{"compound": "amorphous InGaZnO4 of low density (5.53 g/cm³)", "system": "O atom (bonded to 2 In and 2 Zn at 1.97 to 2.21 Å), defect-free, quenched sample 3", "method": "r2SCAN with semicore states", "remark": "such values missed their lab check; a learned potential made the glass", "electric quadrupole coupling constant C_Q of the O-17 nucleus [MHz]": -1.25}